{"compound": "LaAuAl", "space_group": "P-6m2, No. 187", "method": "DFT (r2SCAN)", "electric field gradient V_zz at Au [×10²¹ V/m²]": 55.2, "η_Q(Au)": 0.00, "magnitude of C_Q(Au) [MHz]": 730, "position of the highest-frequency peak in the gold NQR spectrum [MHz]": 365}